Simulation summary

## uranium iron silicide UFe₄Si₄ in #87
PBEsol results
remark: not the ground state; doubtful
shortest U–neighbor distance in the first coordination shell: 2.952 Å

## alpha-UH₂O₄, (100) in-plane biaxial strain of +1%
r2SCAN results
remark: doubtful: two programs disagree under PBEsol
shortest U–neighbor distance in the first coordination shell: 1.785 Å
longest center-to-vertex distance in the U coordination polyhedron: 1.785 Å